Simulation summary

KEuCr4As4 (P4/mmm) by PBE+U => maximum local spin moment 6.730 Bohr magnetons